DFT results

r²SCAN gives Zn₂Ba₃Ge₃ (Cmcm, No. 63) an ε″ (interband, 3 eV) of 16 and an ε″ (interband, 5 eV) of 5.9. r²SCAN gives InRhAg₂ (P4/mmm, No. 123) an ε″ (interband, 3 eV) of 15 and an ε″ (interband, 5 eV) of 6.0.